Ba4K2S5 [P2/m, #10]
functional: r2SCAN+rVV10
mass per unit volume: 3.31 g/cm³
decomposition energy ΔE_d (compound minus competing phases): 86 meV atom⁻¹
cohesive energy: 4.42 eV per atom

Ag3PSe4 [Pmn21]
functional: r2SCAN meta-GGA
mass per unit volume: 5.71 g/cm³
decomposition energy ΔE_d (compound minus competing phases): 2 meV atom⁻¹
cohesive energy: 2.92 eV per atom

IrKGe4 [I4/mcm, #140]
functional: r2SCAN meta-GGA
mass per unit volume: 6.16 g/cm³
decomposition energy ΔE_d (compound minus competing phases): 57 meV atom⁻¹
cohesive energy: 4.09 eV per atom
total density of states (TDOS) at E_F: 0.10 per eV per atom

MnMgY2O6 [P21/c, #14]
functional: r2SCAN+U
mass per unit volume: 5.39 g/cm³
decomposition energy ΔE_d (compound minus competing phases): -27 meV atom⁻¹

Nb3TaHf4O18 [P1, #1]
functional: r2SCAN+rVV10
mass per unit volume: 9.12 g/cm³
decomposition energy ΔE_d (compound minus competing phases): -6 meV atom⁻¹
cohesive energy: 7.50 eV per atom

WTaBaO6 [P2/m, #10], non-spin-polarized
functional: r2SCAN meta-GGA
mass per unit volume: 8.35 g/cm³
cohesive energy: 6.77 eV per atom
total density of states (TDOS) at E_F: 0.159 per eV per atom

TlAuF2 [I4/mcm]
functional: r2SCAN meta-GGA
mass per unit volume: 9.44 g/cm³
cohesive energy: 3.08 eV per atom

Ruddlesden-Popper CoSr2O4
functional: r2SCAN+U
mass per unit volume: 5.38 g/cm³
decomposition energy ΔE_d (compound minus competing phases): 6 meV atom⁻¹
total density of states (TDOS) at E_F: 0.09 per eV per atom

AuK5As2 [P63/mmc, #194]
functional: r2SCAN+rVV10
mass per unit volume: 3.36 g/cm³
decomposition energy ΔE_d (compound minus competing phases): -15 meV atom⁻¹
cohesive energy: 2.37 eV per atom

TlFeSe2O8 [P321, #150]
functional: r2SCAN+U
mass per unit volume: 4.79 g/cm³
decomposition energy ΔE_d (compound minus competing phases): 50 meV atom⁻¹

Nb [P6/mmm]
functional: DFT (PBE)
mass per unit volume: 8.23 g/cm³
cohesive energy: 6.81 eV per atom
total density of states (TDOS) at E_F: 1.23 per eV per atom
experiment: Nb (Im-3m): cohesive energy 172.5 kcal/mol (heat of atomization); Nb (cubic, Im-3m): density 8.57 g/cm³ (298 K)

Ra3AsI3 [Cc]
functional: r2SCAN+rVV10
mass per unit volume: 6.35 g/cm³
decomposition energy ΔE_d (compound minus competing phases): 25 meV atom⁻¹
cohesive energy: 3.56 eV per atom

CoO2 [Pnnm, #58]
functional: r2SCAN meta-GGA
mass per unit volume: 5.96 g/cm³
decomposition energy ΔE_d (compound minus competing phases): -11 meV atom⁻¹
cohesive energy: 4.59 eV per atom
total density of states (TDOS) at E_F: 0.14 per eV per atom

beta-Mo8O23, non-spin-polarized
functional: r2SCAN+rVV10
mass per unit volume: 4.31 g/cm³
cohesive energy: 5.77 eV per atom
total density of states (TDOS) at E_F: 0.096 per eV per atom

KZnSb [P4/nmm]
functional: DFT (PBE)
mass per unit volume: 4.20 g/cm³
decomposition energy ΔE_d (compound minus competing phases): 43 meV atom⁻¹
cohesive energy: 1.92 eV per atom
total density of states (TDOS) at E_F: 0.18 per eV per atom

Bi2CaNa2O5 [P1, #1]
functional: r2SCAN+rVV10
mass per unit volume: 6.64 g/cm³
decomposition energy ΔE_d (compound minus competing phases): 30 meV atom⁻¹
cohesive energy: 4.23 eV per atom

YPd2Cu3 [Imm2]
functional: r2SCAN meta-GGA
mass per unit volume: 8.72 g/cm³
decomposition energy ΔE_d (compound minus competing phases): 50 meV atom⁻¹
cohesive energy: 4.42 eV per atom
total density of states (TDOS) at E_F: 0.26 per eV per atom

Cr2Au3F12 [P-31m, #162]
functional: r2SCAN+U
mass per unit volume: 4.18 g/cm³
decomposition energy ΔE_d (compound minus competing phases): 74 meV atom⁻¹

Rb3Sb2Br9 [P-3m1, #164]
functional: r2SCAN meta-GGA
mass per unit volume: 3.89 g/cm³
decomposition energy ΔE_d (compound minus competing phases): 14 meV atom⁻¹
cohesive energy: 2.67 eV per atom

MoK2O4 [C2/m, #12]
functional: r2SCAN meta-GGA
mass per unit volume: 3.12 g/cm³
decomposition energy ΔE_d (compound minus competing phases): -135 meV atom⁻¹
cohesive energy: 4.95 eV per atom
experiment: density 3.105 g/cm³ (monoclinic, X-ray powder diffraction)

VFeNiO5 [C2/c, #15]
functional: PBE+U
mass per unit volume: 4.09 g/cm³

GaPdRhUGe [P4/nmm, #129]
functional: r2SCAN meta-GGA
mass per unit volume: 10.77 g/cm³
decomposition energy ΔE_d (compound minus competing phases): 19 meV atom⁻¹
cohesive energy: 5.03 eV per atom
total density of states (TDOS) at E_F: 0.83 per eV per atom

PdNiK2F6 [P4/mmm, #123]
functional: r2SCAN+U
mass per unit volume: 4.16 g/cm³
decomposition energy ΔE_d (compound minus competing phases): 18 meV atom⁻¹

CuIr3Tm2 [P63/mmc, #194]
functional: r2SCAN meta-GGA
mass per unit volume: 15.95 g/cm³
total density of states (TDOS) at E_F: 0.84 per eV per atom

Pd2Se3Cl [P-1, #2]
functional: r2SCAN+rVV10
mass per unit volume: 6.12 g/cm³
decomposition energy ΔE_d (compound minus competing phases): 31 meV atom⁻¹
cohesive energy: 3.46 eV per atom

ZrGeO4 [I41/amd, #141]
functional: r2SCAN meta-GGA
mass per unit volume: 5.35 g/cm³
cohesive energy: 6.27 eV per atom

NpPS [P21/m, #11]
functional: r2SCAN meta-GGA
mass per unit volume: 8.03 g/cm³
decomposition energy ΔE_d (compound minus competing phases): -66 meV atom⁻¹
cohesive energy: 5.20 eV per atom
total density of states (TDOS) at E_F: 0.15 per eV per atom

Ti2ClF5 [Amm2]
functional: r2SCAN+rVV10
mass per unit volume: 2.83 g/cm³
decomposition energy ΔE_d (compound minus competing phases): 41 meV atom⁻¹
cohesive energy: 5.30 eV per atom

Cs2NaBiI6 [Fm-3m]
functional: r2SCAN+rVV10
mass per unit volume: 4.60 g/cm³
decomposition energy ΔE_d (compound minus competing phases): 31 meV atom⁻¹
cohesive energy: 2.61 eV per atom

Os3ReLu2 [P63/mmc, #194], non-spin-polarized
functional: r2SCAN meta-GGA
mass per unit volume: 17.57 g/cm³
cohesive energy: 7.16 eV per atom
total density of states (TDOS) at E_F: 0.95 per eV per atom

Ni2MnO4 [C2/m]
functional: r2SCAN+U
mass per unit volume: 5.66 g/cm³

Mg2ScO5B [P2/m, #10]
functional: r2SCAN meta-GGA
mass per unit volume: 3.39 g/cm³
cohesive energy: 6.24 eV per atom